| Formula | Symmetry | Method | Result |
|---|---|---|---|
| orthorhombic Rb2CdPb | Cmcm | r²SCAN shifted to the HSE06 gap | a-axis refractive index at 589 nm 2.05; refractive index at 589 nm for light polarized along b 3.80; index of refraction along c at a wavelength of 589 nm 4.01 |
| Na6ZnSn2 | C2/m | r²SCAN shifted to the HSE06 gap | principal index of refraction at λ = 589 nm with vibration direction 40° from c 2.90; refractive index at 589 nm for light polarized at 32° to a 2.86; refractive index at 589 nm for light polarized along b 3.52 |
| Ba2CeF8 | C2/m | r²SCAN shifted to the HSE06 gap | refractive index at 589 nm for light polarized along b 1.64; principal index of refraction at λ = 589 nm with vibration direction 5° from c 1.66; RI at 589 nm (almost normal to the bc plane) 1.67 |
| monoclinic Sr2CoN2 | C2/m | r²SCAN shifted to the HSE06 gap | refractive index at 589 nm for light polarized along b 2.57; principal index of refraction at λ = 589 nm with vibration direction 20° from c 3.04; refractive index at 589 nm for light polarized at 54° to a 3.62 |